First-principles data

BiAlTeO6 (P312), holes by HSE06 + SOC → 600 K Seebeck coefficient when doped to 1e+18 carriers per cubic centimeter 590 μV/K, 600 K Seebeck coefficient when doped to 1e+19 carriers per cubic centimeter 393 μV/K, 600 K Seebeck coefficient when doped to 1e+20 carriers per cubic centimeter 208 μV/K, 600 K Seebeck coefficient when doped to 1e+21 carriers per cubic centimeter 97 μV/K